| compound | symmetry | method | remark | ΔEf [eV/atom] |
|---|---|---|---|---|
| Al₂SeSCl₂ | Pm, No. 6 | rev-vdW-DF2 | - | -1.33 |
| SrCdS₂O₈ | R3̄, No. 148 | r2SCAN meta-GGA | - | -2.00 |
| InGaAlAs₃ | I4mm, No. 107 | DFT (PBEsol) | - | -0.09 |
| Mg2Pb2SbPAs2 | P1 | PET-OMAD-S (machine-learned potential) | - | -0.03 |
| Sc₅RhPd₄ | P4/mmm, No. 123 | r2SCAN-L | doubtful: it includes the strain energy of another functional's geometry | -0.88 |
| CoGe₄ | P3₁21, No. 152 | BEEF-vdW | - | 0.02 |
| LaRuIrAsP | C222, No. 21 | optB86b-vdW | - | -0.86 |
| FePb₂C₆N₆ | P3̄, No. 147 | r2SCAN+rVV10 | - | 0.14 |
| La₄PtZn₂Pd | Pmm2, No. 25 | HSE06 hybrid DFT | - | -0.70 |
| InGaAl2N4 | C2/m | vdW-DF | doubtful: it includes the strain energy of another functional's geometry | -0.52 |
| V2Sn | I4/mmm | r2SCAN meta-GGA | - | -0.09 |
| BaAuN | C2/c, No. 15 | r2SCAN meta-GGA | doubtful | -0.48 |